[r²SCAN] Cs2PtF6 (space group Fm-3m), (110) surface, 12.7 Å film: IP = 6.93 eV
[GGA-PBEsol] Ba2HfSe4 (space group I4/mmm), (100) surface, 7.7 Å film: IP = 4.29 eV
[HSE] KLi2Sb (space group Pmmn), (100) face, 14.2 Å film: IP = 4.11 eV
[r2SCAN+D3(BJ)-ATM] Ba4SiCl4 (space group C2/m), (010) face, 9.3 Å film: IP = 2.33 eV
[HISS] B7N4P3 (space group Cm), two-dimensional (2D) nanosheet, 1 layer: IP = 5.15 eV
[vdW-DF-C09] Ca2MoN3 (space group P-1), (100) face, 9.8 Å film: IP = 2.48 eV
[WC] BaCa2Br6 (space group P-31m), (11-20) surface, 7.4 Å film: IP = 6.77 eV
[HSE] LiAuS2 (space group C2/m), (010) face, 12.4 Å film: IP = 5.12 eV